First-principles data

PtS2(001) slab (Pnnm), 9.2 Å thick layer | PBEsol | calculated band gap: 0.00 eV [observed: bulk PtS2 (P-3m1): band gap 0.95 eV]